We ran DFT-r2SCAN on Co₂NiCuAl₆ (space group P3m1) (slab: large) (remark: −1.11 eV on another face) and found that its r2SCAN adsorption energy of H relative to that of CH₃ is -0.85 eV.